DFT-r2SCAN run on Cs2UO4 [I4/mmm], +2.25% biaxial strain in the (001) plane, other dimensions held finished: average nearest-neighbor distance = 2.373 Å, minimum first-shell coordination distance d_min of Cs = 3.195 Å, d_max from Cs to its first coordination shell = 3.316 Å
DFT-r2SCAN run on ZrTaRu2 [P4/mmm], +2.4% uniaxial strain along [100], other dimensions held finished: average nearest-neighbor distance = 2.771 Å, minimum first-shell coordination distance d_min of Ru = 2.738 Å, d_max from Ru to its first coordination shell = 3.543 Å
DFT-PBEsol run on Y4SeTe5 [C2/m], on the lattice of Y4STe5 finished: average nearest-neighbor distance = 2.955 Å, average nearest-neighbor distance at the 6-coordinate Se site = 2.957 Å
DFT-r2SCAN run on magnetite (Fe3O4) [Fd-3m], +4.5% shear strain between [110] and [001] (remark: doubtful: the cells may differ in a second way, such as a distortion that only some of them made, so their differences needn't come from the stated change) finished: average nearest-neighbor distance = 1.923 Å, minimum first-shell coordination distance d_min of O = 1.874 Å, d_max from O to its first coordination shell = 2.059 Å